First-principles data

At the DFT (LDA) level, a (110)-oriented surface of BaPtSr (F-43m) (slab thickness = 21.0 Å) shows a computed band gap of 0.00 eV.
At the DFT (r2SCAN) level, a (010)-oriented surface of NiRh4Zn (C2/m) (slab thickness = 11.8 Å) shows a computed band gap of 0.00 eV.